- breaking of the Si-N bond in a cluster model of SiCN, SiF3-NHSi(CH3)3, on reaction with H3PO4 in the aqueous phase, with 3 extra explicit water molecules and 1 M etchant, via an associative route: B3LYP-D4/C-PCM (remark: this method missed its lab check; rough, as its top isn't a saddle; ωB97M-V's Si-N barriers are far below those from measured etch rates) ΔG(lower → upper point) at T = 25 °C using the barrier-determining pair from ωB97M-V 73.1 kJ/mol
- the aqueous cleavage of the Al-O bond of AlCl2(H2O)-OAl(OH)2(H2O) (a cluster model of Al2O3) by HF, 3 further explicit waters, etchant at 1 mol/L, a path on which the metal first binds the new group: B3LYP-D4/C-PCM (remark: this method missed its lab check; the metal has fewer neighbors than in many solids, so may react far more easily than its film; the metal may hold too few waters; ωB97M-V's barriers on metals are below measured ones; forms with a further bridge, which can be much lower, were left out) ΔG(lower → upper point) at T = 25 °C using the barrier-determining pair from ωB97M-V 47.1 kJ/mol